Computed values

A boron dopant on a germanium site (BGe) in alpha-quartz GeO2 (P3121, trigonal) (C2 geometry, q = -1) was studied in RPBE at r²SCAN's lattice, where its mean distance from B to 4 O neighbours (for the defect's B) equals 1.495 Å.